DFT results

| formula | case | functional | remark | Al 2p3/2 binding energy (referenced to the vacuum level of the adsorbate-free surface, calibrated to one measured line) [eV] |
|---|---|---|---|---|
| clean α-Al2O3(1-102) | surface Al atom (bonded to 5 O, and to S of the adsorbate; level with the adsorbate-free surface's top heavy atom) beside reacted EtSH (split into C2H5S (on Al) and H (on O)), coverage 0.82 × 10¹⁴ cm⁻² | PBEsol ΔSCF on r2SCAN+rVV10 geometries | its lab check passed, but had no case like this; its calibration, in a metal, may not carry over; other products may be lower | 78.71 |
| bare AlN(10-10) | surface Al atom (bonded to 3 N, and to N of the adsorbate; 0.1 Å above the adsorbate-free surface's top heavy atom; one of 3 alike) beside reacted Hf(NEtMe)4 (split into C9H24HfN3 (on Al and N) and C3H8N (on Al)), coverage 0.59 per nm² | HSE06 ΔSCF on r2SCAN+rVV10 geometries | its lab check passed, but had no case like this; its calibration, in a metal, may not carry over; other products may be lower | 77.85 |